N12-SX predicts that TiNb3Al12 in Im-3m, cubic (remark: doubtful: it includes the strain energy of another functional's geometry) has a TiAl3–NbAl3 mixing energy (Pm-3m endmembers as reference) of 0.602 meV atom⁻¹.